DFT results

At the harmonic transition-state theory on rev-vdW-DF2 level, the reaction Hf(N(CH3)2)3(NH3)* → Hf(N(CH3)2)3(NH2)* + H* on Hf/N-terminated HfN(100) (remark: this method missed its lab check on barriers; the barrier may be too low, as DFT didn't follow the whole path) shows a log10 of the forward rate constant in s⁻¹ at 200 °C of 9.6, a log10 of the forward rate constant in s⁻¹ at 300 °C of 10.0, a log10 of the forward rate constant in s⁻¹ at 400 °C of 10.3 and a log10 of the reverse rate constant in s⁻¹ at 300 °C, per site at unit coverages of -6.7.
According to r²SCAN+rVV10, the band of the antisymmetric Si-C stretch of CH3 bonded to Si (mixed with the rock of CH3 bonded to Si; one mode per cell) at the reacting site after the step O-H* + SiMe3(NMe2) → O-SiMe3* + HNMe2 on α-quartz SiO2(10-10) with 7.6 vicinal silanols per nm² (computational cell 1.3 nm² in area) (remark: the product may have lower forms) has a bond length averaged over the stretching bonds of 1.853 Å and an interatomic force constant along the bond axis, from the Cartesian Hessian of 15.6 eV/Å².
At the r²SCAN+rVV10 level, the band of the rock of CH3 bonded to Al (mixed with the rock of CH3 bonded to Al and Mo; the higher in wavenumber of 2 such; one mode per cell) at the reacting site after the step AlMe3 → AlMe2* + Me* on bare Mo(110) (1.1 nm² cell) (remark: not checked against measurements; the product may have lower forms) shows an infrared intensity per cell for polarization perpendicular to the surface of 14 km/mol.
At the PBEsol on HSE06 geometries level, the complex formed by an Al atom occupying a Zr lattice site and a W atom occupying a Hf lattice site (Al_Zr–W_Hf) in ordered Hf0.5Zr0.5O2 (Pc, No. 7) (polar orthorhombic phase, Hf and Zr in alternate (001) planes, charge -1, spin 1, about C1 symmetry, nucleus: W with 7 O at 2.02 to 2.27 Å, part of the defect and with the most spin) (remark: transition-metal guests' couplings missed their lab check; much of the isotropic part may be the PAW potential's error; the PAW potential made test molecules' isotropic parts too large; the orbital term is left out, and may be large; the isotropic part lacks core polarization) shows a ¹⁸³W isotropic hyperfine coupling constant of -113 MHz.